{"compound": "orthorhombic Sr2Pd3AlSi4 (strontium palladium aluminum silicide)", "space_group": "No. 21", "system": "Pt on the Pd site (5-fold site), 1 in every 9 substituted", "method": "DFT-r2SCAN", "substitution energy [eV]": -0.77}
{"compound": "trigonal HgS3TeZn3", "space_group": "No. 156", "system": "P on the S site (next to 3 Hg and 1 Zn), 1 in every 12 substituted", "method": "r2SCAN+D3(BJ)", "substitution energy [eV]": 1.29}
{"compound": "triclinic Ge2Si", "space_group": "No. 1", "system": "C on the Ge site (site 2 of 8), 1 in every 16 substituted", "method": "DFT (LDA)", "remark": "doubtful: it includes the strain energy of another functional's geometry", "substitution energy [eV]": 1.85}
{"compound": "rhombohedral LiLuS2 (lithium lutetium sulfide)", "space_group": "No. 166", "system": "N on the S site, 1 in every 14 substituted", "method": "PBEsol+D3", "remark": "doubtful: it includes the strain energy of another functional's geometry", "substitution energy [eV]": 2.90}
{"compound": "SiGe", "space_group": "P-4m2", "system": "As substituting for Ge (next to 4 Si), 1 in 32", "method": "SOGGA", "remark": "doubtful: it includes the strain energy of another functional's geometry", "substitution energy [eV]": 0.32}
{"compound": "trigonal Hf3Zr3IrSb2 (hafnium zirconium iridium antimonide)", "space_group": "No. 157", "system": "Mn on the Zr site, 1 in every 9 substituted", "method": "DFT-PBEsol", "substitution energy [eV]": 2.25}
{"compound": "rhombohedral BaCu4As2 (barium copper arsenide)", "space_group": "No. 166", "system": "S on the As site, 1 in every 8 substituted", "method": "rev-vdW-DF2", "remark": "doubtful: it includes the strain energy of another functional's geometry", "substitution energy [eV]": -0.56}
{"compound": "AlB2-type B2Y", "space_group": "No. 191", "system": "Na on the Y site, 1 in every 8 substituted", "method": "DFT-PBEsol", "substitution energy [eV]": 3.27}
{"compound": "RhAl3", "space_group": "P63/mmc", "system": "Ni substituting for Al (3-fold site), 1 in 24", "method": "DFT-r2SCAN", "remark": "doubtful", "substitution energy [eV]": 0.12}
{"compound": "Cu2Sb-type AlGeMn", "space_group": "No. 129", "system": "Si on the Al site, 1 in every 8 substituted", "method": "DFT-r2SCAN", "substitution energy [eV]": 0.82}
{"compound": "SnGe3Si2N8", "space_group": "R-3m", "system": "B substituting for Si, 1 in 4", "method": "DFT-HSE06", "remark": "doubtful: it includes the strain energy of another functional's geometry", "substitution energy [eV]": 3.86}
{"compound": "trigonal MgCd2S3 (magnesium cadmium sulfide)", "space_group": "No. 156", "system": "Al on the Cd site (site 4 of 4), 1 in every 12 substituted", "method": "mBEEF", "remark": "doubtful: it includes the strain energy of another functional's geometry", "substitution energy [eV]": 0.20}
{"compound": "rhombohedral Sc3N2 (scandium nitride)", "space_group": "No. 166", "system": "S on the N site, 1 in every 14 substituted", "method": "PET-MAD-S 1.6 (machine-learned potential)", "substitution energy [eV]": 1.21}
{"compound": "monoclinic intermetallic Ca2Pt2In3Ga", "space_group": "No. 8", "system": "Y on the Ca site (next to 3 Ga, 7 In and 3 Pt), 1 in every 8 substituted", "method": "DFT-HSE06", "substitution energy [eV]": -0.48}
{"compound": "orthorhombic intermetallic RuRh2NiAl4", "space_group": "No. 38", "system": "Li on the Ni site, 1 in every 4 substituted", "method": "DFT-r2SCAN", "substitution energy [eV]": 0.93}
{"compound": "rhombohedral Al6C3N2", "space_group": "No. 166", "system": "Ir on the Al site (next to 1 N), 1 in every 24 substituted", "method": "r2SCAN+D3(BJ)-ATM", "substitution energy [eV]": 4.33}
{"compound": "galena (PbS)", "system": "Ag on the Pb site, 1 in every 16 substituted", "method": "r2SCAN+rVV10", "remark": "doubtful", "substitution energy [eV]": 1.43}
{"compound": "rhombohedral CoMn2TiO6 (cobalt manganese titanium oxide)", "space_group": "No. 146", "system": "Sn on the Mn site (site 1 of 2), 1 in every 8 substituted", "method": "DFT-HSE06", "remark": "doubtful: it includes the strain energy of another functional's geometry", "substitution energy [eV]": 0.39}
{"compound": "triclinic intermetallic SrMg2Bi2", "space_group": "No. 2", "system": "Ca on the Sr site, 1 in every 5 substituted", "method": "DFT-r2SCAN", "substitution energy [eV]": 0.47}
{"compound": "tetragonal intermetallic CePdGa6", "space_group": "No. 123", "system": "Li on the Ga site (next to 5 Ga), 1 in every 24 substituted", "method": "DFT-r2SCAN", "remark": "doubtful", "substitution energy [eV]": -0.28}
{"compound": "δ-Al3Pd2", "space_group": "No. 164", "system": "Lu on the Pd site, 1 in every 12 substituted", "method": "rev-vdW-DF2", "remark": "doubtful: it includes the strain energy of another functional's geometry", "substitution energy [eV]": 3.17}
{"compound": "tetragonal CaRh2Si2 (calcium rhodium silicide)", "space_group": "No. 139", "system": "Ga on the Si site, 1 in every 10 substituted", "method": "DFT-PBEsol", "substitution energy [eV]": 0.70}
{"compound": "Ag5Al3", "space_group": "R3m", "system": "Ga substituting for Al (site 1 of 3), 1 in 12", "method": "PET-OMat-S (machine-learned potential)", "substitution energy [eV]": 0.11}
{"compound": "hexagonal LaAuGe (lanthanum gold germanide)", "space_group": "No. 187", "system": "In on the Ge site, 1 in every 12 substituted", "method": "r2SCAN+SOC", "remark": "doubtful: it includes the strain energy of another functional's geometry", "substitution energy [eV]": 0.69}
{"compound": "Ba2CaMg3", "space_group": "P4/mmm", "system": "La substituting for Ca, 1 in 4", "method": "DFT-PBEsol", "substitution energy [eV]": 0.03}
{"compound": "BaCrO4", "space_group": "I41/a", "system": "Mo substituting for Cr, 1 in 10", "method": "DFT-PBEsol", "substitution energy [eV]": -0.74}
{"compound": "orthorhombic intermetallic Ag7In2Ga2Sn", "space_group": "No. 65", "system": "Pt on the Ag site (next to 8 Ag and 4 Sn), 1 in every 14 substituted", "method": "PET-MAD-S 1.6 (machine-learned potential)", "substitution energy [eV]": -0.34}
{"compound": "trigonal intermetallic Ni5AuCu2In4", "space_group": "No. 156", "system": "Ag on the Cu site (next to 3 Au, 5 In and 6 Ni), 1 in every 6 substituted", "method": "MACE-MPA-0 (machine-learned potential)", "substitution energy [eV]": 0.18}
{"compound": "tetragonal SnSe (tin selenide)", "space_group": "No. 139", "system": "S on the Se site, 1 in every 18 substituted", "method": "DFT (LDA)", "remark": "doubtful: it includes the strain energy of another functional's geometry", "substitution energy [eV]": -0.26}
{"compound": "monoclinic intermetallic Ag5CuAl4", "space_group": "No. 6", "system": "Au on the Ag site (site 4 of 5), 1 in every 20 substituted", "method": "optPBE-vdW", "remark": "doubtful: it includes the strain energy of another functional's geometry", "substitution energy [eV]": -0.47}
{"compound": "GeC", "space_group": "P3m1", "system": "P substituting for C (site 4 of 5), 1 in 15", "method": "DFT-r2SCAN", "substitution energy [eV]": 1.97}
{"compound": "rhombohedral InGa4Al3Sb8 (indium gallium aluminum antimonide)", "space_group": "No. 160", "system": "Cd on the Ga site (site 4 of 4), 1 in every 16 substituted", "method": "DFT-HSE06", "substitution energy [eV]": 0.90}